Calculations on PbMnMgF₆ [#149] with rSCAN yield an electron effective mass of 0.67 m_e. With r2SCAN, we obtain for Li₂MnSiSe₄ [#121] ((001) plane strained biaxially by +2.25%) an electron effective mass of 1.51 m_e. Calculations on Al₂GeSe [#122] ((001)-plane biaxial strain: -2.4%, cell clamped out of plane) with PBEsol yield an electron effective mass of 0.31 m_e. Calculations on CuCdGaS₃ [#8] (P1 ordered phase, 57% dissimilar pairs) with r2SCAN yield an electron effective mass of 0.14 m_e. Calculations on Al₃In₂P₂Sb₃ [#8] (at the lattice parameters of Al₃In₂As₂Sb₃) with r2SCAN yield an electron effective mass of 0.09 m_e. With r2SCAN+rVV10, we obtain for C₂H₂N₆O₄ [#14] (remark: doubtful) an electron effective mass of 8.11 m_e. Calculations on Pb₃Hg₂S₄Te [#44] (at the lattice parameters of Cd₃Hg₂S₄Te) with r2SCAN yield an electron effective mass of 0.42 m_e. With r2SCAN+rVV10, we obtain for Ca₂CrO₃I [#129] (at the lattice parameters of Ca₂CrO₃Br) (remark: doubtful) an electron effective mass of 1.68 m_e.